First-principles data

Q: What does AM05 give for the neutral Sc<sub>Pt</sub> defect (next to 12 Pt) in ScPt<sub>7</sub> (Fm-3m, No. 225) (32-atom cell)?
A: The DOS near E<sub>F</sub> (about ±0.4 eV) is 0.955 states/eV per atom.

Q: What does SevenNet-0 (machine-learned potential) give for Gd<sub>2</sub>Pd<sub>4</sub>Si<sub>3</sub>Ge (Amm2, No. 38)?
A: The polycrystalline transverse sound velocity is 2.034 km s⁻¹ and the Debye temperature from elastic constants is 261.4 K.

Q: What does PBEsol give for a (110)-oriented film of InP (indium phosphide) (about 10 Å thick)?
A: The cell length a is 4.157 angstrom, the b is 5.878 angstrom, the avg. NN distance r<sub>NN</sub> is 2.528 angstrom and the distance between the outermost atomic planes is 8.763 angstrom.

Task: estimate the HSE06+D3(BJ) result for a sheet of HfTe (P4/nmm) (1 layer).
Answer: calculated energy band gap 0.0 eV

Task: estimate the HSE06 result for the (11-20) surface of CaAg2Se2 (P-3m1) (6.4 Å film).
Answer: avg. NN distance r<sub>NN</sub> 2.693 angstrom, film thickness t from the outermost nuclear positions 4.609 angstrom and shortest nearest-neighbor distance 2.639 angstrom

Q: What does MS0 give for a neutral N vacancy (next to 2 Mg and 4 Zr) in MgZr4N5 (I4/m) (30-atom cell)?
A: The DOS near E<sub>F</sub> (about ±0.4 eV) is 0.232 states/eV per atom.

Q: What does AM05 give for a (001)-oriented surface of TiVO<sub>4</sub> (C2/m, No. 12) (12.3 Å film)?
A: The largest atomic spin magnetic moment is 0.898 μB.

Task: estimate the r²SCAN result for Y<sub>2</sub>Pt<sub>2</sub>Sn (P4/mbm, No. 127).
Answer: formation enthalpy -1.2 eV per atom

Q: What does MACE-MPA-0 (machine-learned potential) give for CsAlC2O6 (P-1)?
A: The average volume per atom is 14 Å³/atom.

Q: What does r²SCAN give for the S<sub>Sb</sub> defect (next to 4 Ga and 2 Sb) in In<sub>2</sub>Ga<sub>3</sub>Sb<sub>5</sub> (F222, No. 22) (1 in 15)?
A: The DOS near E<sub>F</sub> (about ±0.4 eV) is 0.380 states/eV per atom.

Task: estimate the PBEsol result for a (100)-oriented surface of Zr<sub>2</sub>PtGa<sub>2</sub> (P4/mbm, No. 127) (16.2 Å film).
Answer: surface energy per unit area 2.1 J/m^2

Q: What does PBEsol+DMFT give for the Pd<sub>Ir</sub> defect in VIrAl<sub>2</sub> (Fm-3m, No. 225) (1 in 8)?
A: The largest local d moment surviving at long times in the paramagnet is 2.703 μB and the largest equal-time local magnetic moment of any d shell is 3.032 μB.

Task: estimate the HSE06+D3(BJ) result for the neutral Te<sub>Se</sub> defect (site 1 of 3) in Pt<sub>3</sub>SSe<sub>3</sub>Te<sub>2</sub> (Cm, No. 8) (27-atom cell, from the pure elements) (remark: doubtful: it includes the strain energy of another functional's geometry).
Answer: formation energy 0.0 eV

Task: estimate the PBEsol result for the Cd<sub>Hg</sub> defect in K<sub>2</sub>HgGeI<sub>6</sub> (R3, No. 146) (1 in 4).
Answer: substitution energy E<sub>sub</sub> -0.9 eV

Task: estimate the TM result for AcMoGeO<sub>6</sub> (P312, No. 149).
Answer: DOS near E<sub>F</sub> (about ±0.4 eV) 0.247 states/eV per atom, spin polarization around the Fermi energy 66.38 % and largest atomic spin magnetic moment 0.794 μB

Task: estimate the PBEsol result for Hf<sub>5</sub>PtZn<sub>4</sub> (P4/mmm, No. 123).
Answer: formation enthalpy -0.4 eV per atom

Q: What does HSE06 give for Rb<sub>2</sub>ReBr<sub>6</sub> (Fm-3m, No. 225) (remark: not the ground state; doubtful: a hybrid seldom loses a moment, so this one has probably kept a false state from its start)?
A: The calculated max. energy gap near E<sub>F</sub> is 2.002 eV, the calculated HOMO-LUMO gap is 2.002 eV and the largest atomic spin magnetic moment is 0.000 μB.

Task: estimate the r2SCAN+SOC result for Ca<sub>4</sub>Pd<sub>3</sub>PtIn<sub>2</sub> (P1, No. 1) (remark: doubtful: it includes the strain energy of another functional's geometry).
Answer: ΔE<sub>mix</sub> vs. C2/c Ca<sub>2</sub>Pt<sub>2</sub>In and C2/c Ca<sub>2</sub>Pd<sub>2</sub>In -2.122 meV per atom

Q: What does PBEsol give for Ag4Hg2SeSI4 (Cm)?
A: The polycrystalline transverse sound velocity is 1.036 km s⁻¹ and the Debye temperature from elastic constants is 111.2 K.

Q: What does r²SCAN give for a (010)-oriented surface of La<sub>2</sub>Co<sub>2</sub>Ge<sub>2</sub>N (C2/m, No. 12) (5.9 Å film)?
A: The avg. NN distance r<sub>NN</sub> is 2.134 angstrom, the film thickness t from the outermost nuclear positions is 4.170 angstrom and the shortest nearest-neighbor distance is 1.709 angstrom.

Task: estimate the PBEsol result for the (100) surface of BaSr2O3 (Immm) (9.2 Å film).
Answer: surface energy per unit area 1.1 J/m^2

Q: What does HSE06 give for a (100)-oriented surface of Cs<sub>2</sub>MgI<sub>4</sub> (I4/mmm, No. 139) (5.8 Å film)?
A: The electron affinity is 2.0 eV.

Q: What does r²SCAN give for CSi<sub>2</sub>Ge (Pmn2<sub>1</sub>, No. 31)?
A: The average volume per atom is 15 Å³/atom.

Q: What does LDA give for the Mn<sub>Cd</sub> defect (site 4 of 5) in Cd<sub>5</sub>HgTe<sub>6</sub> (P1, No. 1) (1 in 10)?
A: The total spin moment per cell is 5 μB and the largest atomic spin magnetic moment is 4.668 μB.

Q: What does LC-ωPBE give for Si substituting for P in RbKAuP (Ama2) (1 in 8)?
A: The calculated max. energy gap near E<sub>F</sub> is 5.263 eV, the calculated HOMO-LUMO gap is 5.263 eV, the total spin moment per cell is 1 μB and the largest atomic spin magnetic moment is 0.246 μB.

Q: What does HSE06 give for the Cd<sub>Ga</sub> defect in V<sub>4</sub>GaC<sub>2</sub> (Cmcm, No. 63) (1 in 6)?
A: The DOS near E<sub>F</sub> (about ±0.4 eV) is 0.420 states/eV per atom.

Task: estimate the r²SCAN result for Cs<sub>2</sub>AgAuBr<sub>2</sub>Cl<sub>4</sub> (Fmmm, No. 69).
Answer: conduction-band effective mass 0.30 m0

Q: What does PBEsol+SOC give for Pt substituting for V in scheelite-type ScVO4 (I41/a) (1 in 4) (remark: doubtful)?
A: The total spin moment per cell is 0.462 μB, the largest atomic spin magnetic moment is 0.161 μB and the highest atom-resolved orbital moment m<sub>L</sub> in absolute value is 0.096 μB.

Task: estimate the LAK result for the In<sub>Si</sub> defect (site 2 of 2) in Hf<sub>3</sub>Si<sub>3</sub>N<sub>8</sub> (C2, No. 5) (1 in 6).
Answer: total spin moment per cell 1 μB and largest atomic spin magnetic moment 0.189 μB

Task: estimate the PBEsol result for Hf4FePt (P4/mcc).
Answer: minimum optical phonon frequency ω<sub>min</sub> at the Γ point (imaginary modes negative) 68.01 cm^-1

Task: estimate the HISS result for the Si<sub>Al</sub> defect in Ni<sub>5</sub>Al<sub>2</sub>Ge (C2/m, No. 12) (1 in 8).
Answer: DOS near E<sub>F</sub> (about ±0.4 eV) 0.362 states/eV per atom

Q: What does r²SCAN give for the (110) surface of In2SbSe (P4/mmm) (11.9 Å film) (remark: doubtful)?
A: The DOS near E<sub>F</sub> (about ±0.2 eV) is 0.300 states/eV per atom.